Simulation summary

| Formula | Case | Functional | Bond length r(P–P) in the defect center (64-site supercell, one k point) [Å] |
|---|---|---|---|
| indium monophosphide | P interstitial ($\mathrm{P_{i}}$), charge 0, Cs symmetry | PBEsol at r²SCAN's lattice | 2.171 |